DFT results

- ScGaAl2N4 [P4mm]: GGA-PBEsol (remark: doubtful) average high-frequency dielectric constant 9.014, static refractive index n(0) averaged over directions 3.002